## triclinic InSe₃ (#1)
r2SCAN meta-GGA results
shear modulus: 7 GPa
E-modulus: 18 GPa

## orthorhombic CoTh₂N₃ (#71)
r2SCAN meta-GGA results
shear modulus: 105 GPa
E-modulus: 270 GPa

## tetragonal Ga₂AsSe(211) (#123)
GGA-PBEsol results
workfunction: 4.72 eV

## orthorhombic La₄ZnTe₃(201) (#65)
r2SCAN+rVV10 results
workfunction: 3.01 eV

## monoclinic Ba₂ZnSi₂O₇ (#15)
HSE06 hybrid DFT results
calculated minimum direct band gap: 6.12 eV

## SrLaMgTaO6 (P21)
HSE06 hybrid DFT results
calculated minimum direct band gap: 5.92 eV

## cubic Ta₃Sn (#223)
r2SCAN meta-GGA results
Wulff shape elongation: 1
equilibrium morphology flatness: 1
area-averaged γ of the equilibrium crystal shape (ECS): 2.05 J m⁻²
E_form (5 nm NP): 0.213 eV atom⁻¹
sphericity Ψ of the equilibrium particle shape: 0.96

## Zr4GeN2 (Cmcm), (130) surface
r2SCAN meta-GGA results
workfunction: 3.52 eV